Simulation summary

| Crystal | Case | Functional | Remark | Bond length Cl-Mo [Å] | Hydrogen-bond length from H to its acceptor (accepted from O) [Å] | Height above the adsorbate-free surface's top heavy atom [Å] |
|---|---|---|---|---|---|---|
| SiO2 (amorphous, 4.1 surface OH per nm²) | Cl atom (in Cl3Mo; bonded to Mo; accepting an H bond from O; one of 3 alike) of the adsorbed product of the step O-H* + O-MoCl4* → (O)2MoCl3* + HCl (earlier: MoCl5 binds at O-H and loses Cl as HCl), adsorbed at a surface density of 0.69 × 10¹⁴ per cm² | r2SCAN+rVV10 | one small patch, and a learned potential made the glass; the surface is metastable, as it has a lower form; the product may have lower forms | 2.34 | 2.50 | -0.3 |